Calculated properties

At the DFT (r2SCAN) level, Mg3La on amorphous ZrO2 (remark: a learned potential made the glass; this method failed a lab check: effective work function on HfO₂) shows an effective work function of 3.55 eV. At the r2SCAN+rVV10 level, Pm-3n Mo3Si(100) on Pm-3n V3Si(100) shows a work of separation of 6.56 J/m², a shortest distance across of 2.38 Å and a contact potential of -0.390 eV.